r2SCAN+rVV10 predicts that HfGeSe (P4/nmm) has an E_form of -1.09 eV/atom.
LDA gives LaWN3 (C2/c) an E_form of -1.22 eV/atom.
r2SCAN+rVV10 predicts that Ba6RuPo2 (Fm-3m) has an E_form of -0.63 eV/atom.
HSE predicts that Ca3AgAlAs2Se2 (Cc) has an E_form of -1.23 eV/atom.